First-principles data

According to transition-state theory on rev-vdW-DF2//r2SCAN+rVV10, tricarbonyl(trimethylenemethane)ruthenium adsorbed on bare NiSi(010), in the setting Pnma, whose b is the shortest axis (1.13 nm² cell, gas at 10 Pa) (remark: not checked against measurements; a lower, reacted state exists; the adsorbed molecule has a nearly broken bond; the slab has a lower form) has a log₁₀ of the equilibrium fractional surface coverage of the undissociated molecule at 250 °C, reactions excluded of -0.8.